Simulation summary

formula & case & theory & remark & result \\
\hline
perovskite-phase CaTiO$_{3}$ with 1 titanium substituted for calcium and 1 calcium vacancy for every 8 formula units & lowest-energy arrangement found, fully relaxed cell, space group Pmm2, pseudocubic a ≤ b ≤ c & DFT-LDA & not checked against measurements; the perovskite cell's tilts and polarity may come from its cation order & mean angle subtended at a shared anion by adjacent octahedral cations 149.4 deg \\
elementary step SiH$_{4}$(ads) → SiH$_{3}$(ads) + H(ads) on CsCl-structured RuSi(110) terminated by both Ru and Si, at a trimethylenemethane precoverage of 2.1 nm⁻² & 0.97 nm² cell, tmm: trimethylenemethane & optB88-vdW//rev-vdW-DF2 & not checked against measurements; it may split as it lands & energy of reaction with all species adsorbed separately -0.16 eV \\
clean (2×2)-reconstructed InAs(111)B surface & reaction Sb(CH3)3(g) → Sb(CH3)2* + CH3* (dissociative adsorption) at two atoms of one trimer (bare As and bare As), in-plane supercell area 1.92 nm² & rev-vdW-DF2//r2SCAN+rVV10 & not checked against measurements & reactant adsorption energy (negative if bound) -0.51 eV; best-site reaction energy, separated reactants to product (best of the sites found) -0.62 eV \\
amorphous Ga-Zn mixed oxide with a molar Ga-to-Zn ratio of 5:1 & O atom (bonded to 2 Ga and 1 Zn; 3.46 Å from the defect) at an O vacancy holding two H (charge +2; as one H on metal and a hydroxyl; the missing O was bonded to 3 Ga; nearest metals Ga at 1.9 Å, Ga at 2.0 Å, Ga at 2.1 Å, Zn at 3.0 Å and Ga at 3.1 Å) & r2SCAN meta-GGA & such values missed their lab check; a learned potential made the glass & C_Q (e²qQ/h) of ¹⁷O 5.54 MHz; electric-field-gradient (EFG) asymmetry η 0.36 \\
geminal-silanol-terminated α-quartz SiO$_{2}$(0001) (9.7 OH nm⁻²) & etch step (*O)2SiCl2 + HCl(g) + H2O(g) → (*O)SiCl3 + *OH + H2O(g) (HCl breaking the Si-O back bond, with H2O as the proton's relay), A$_{cell}$ = 1.44 nm² & transition-state theory on RPBE//r2SCAN+rVV10 & r2SCAN+rVV10 missed its lab check on barriers; a lower path may exist; a proton is already shared or passed in the adsorbed state & common logarithm of the rate coefficient in s⁻¹ for crossing the barrier from the adsorbed state at 25 °C -35.9; common logarithm of the rate coefficient in s⁻¹ for crossing the barrier from the adsorbed state at 250 °C -15.7 \\
bare wurtzite ZnO(10-10) & C atom (in C6H14N; bonded to H, N and 2 C; one of 2 alike) of the adsorbed product of the step SiH3* → SiH2* + H* (earlier: SiH3(NiPr2) dissociates at its bond to NiPr2), coverage 0.75 per nm² & HSE06 ΔSCF on r2SCAN+rVV10 geometries & not checked against measurements; the product may have lower forms & core-level C 1s binding-energy shift (relative to C bonded to H, N and 2 C in gaseous SiH3(NiPr2)) -1.34 eV \\
gold at the coincidence-lattice interface between the (001) faces of Mo and TiN & one solute per 0.79 nm² of interface, lattice-matched at 8:9 surface cells with a 45° twist, mismatch strain of -0.7% and -0.7% taken up by TiN & RPBE & the same calculation in r2SCAN missed its lab check; an idealized interface, with no sites tried inside the TiN & Rice-Wang change in work of separation per solute atom, solute on the TiN fracture surface (negative if embrittling) 1.70 eV \\
reaction HCOOH* + O* → HCOO* + OH* on Ru(10-15) precovered with 8.9 O per nm² & slab cell with a surface area of 1.35 nm² & optB88-vdW//rev-vdW-DF2 & not checked against measurements; the layer rearranges into a higher form than its reference, and a lower one may exist; the search may have missed a lower arrangement of the layer & energy of reaction with all species adsorbed separately -0.85 eV \\